Computed values

Formula	System	Functional	Result
HfBr4 on the (101) face of low-cristobalite SiO2 bearing 4.9 single silanol groups per nm²	molecular adsorption, coverage 0.61 nm⁻²	r²SCAN+rVV10	min. d(Hf–O), adsorbate Hf to surface O 2.26 Å; shortest H-bond distance r(H···Br), surface O-H donor 2.27 Å; largest Δr(Br–Hf) upon adsorption 0.141 Å
Hf(NEt2)4 adsorbed on Ru(0001), with a quarter layer of O in hcp hollows (2×2)	molecular adsorption, coverage 0.57 nm⁻²	rev-vdW-DF2	min. d(Hf–O), adsorbate Hf to surface O 2.31 Å